Computed values

HSE run on cubic PrNaTe2 (Fd-3m, No. 227), Mg atom occupying a Na lattice site (Mg_Na) (remark: 4f levels left out) finished: transition level above valence band (+1/0) = 1.60 eV, transition level below conduction band (+1/0) = 0.02 eV
HSE run on hexagonal La2O3, pair made of an Al atom occupying a La lattice site and a vacancy on the La sublattice (Al_La–V_La) (remark: the host may rearrange around Al_La–v_La(0); the host may rearrange around Al_La–v_La(-1); Al_La–v_La can rearrange into a lower defect) finished: transition level above valence band (0/-1) = 1.15 eV, transition level below conduction band (0/-1) = 4.16 eV
r2SCAN with HSE06 band edges run on orthorhombic ZnSiN2 (Pna2_1, No. 33), Cr atom occupying a Zn lattice site (Cr_Zn) (remark: further charges may be stable) finished: transition level above valence band (+2/+1) = 1.15 eV, transition level below conduction band (+2/+1) = 3.71 eV, transition level above valence band (+1/0) = 2.57 eV, transition level below conduction band (+1/0) = 2.29 eV, transition level above valence band (0/-1) = 3.97 eV, transition level below conduction band (0/-1) = 0.89 eV
HSE run on LiMg4Os2H13 (P63/mmc), Li vacancy finished: transition level above valence band (+1/-1) = 1.96 eV, transition level below conduction band (+1/-1) = 2.63 eV
HSE run on GaAl2N3 (Cm), interstitial H finished: transition level above valence band (+1/-1) = 2.92 eV, transition level below conduction band (+1/-1) = 1.76 eV
DD-RSH-CAM run on rhombohedral ScKO2 (R-3m, No. 166), Zr atom occupying a Sc lattice site (Zr_Sc) (remark: further charges may be stable) finished: transition level above valence band (+1/0) = 6.27 eV, transition level below conduction band (+1/0) = 0.87 eV
HSE run on rhombohedral P2TeS6 (R3, No. 146), H interstitial (H_i) finished: transition level above valence band (+1/-1) = 1.20 eV, transition level below conduction band (+1/-1) = 0.79 eV
DD-RSH-CAM run on trigonal Ga3Sr3SbSi2O14 (P321, No. 150), vacancy on the Sr sublattice (V_Sr) finished: transition level above valence band (-1/-2) = 2.88 eV, transition level below conduction band (-1/-2) = 4.72 eV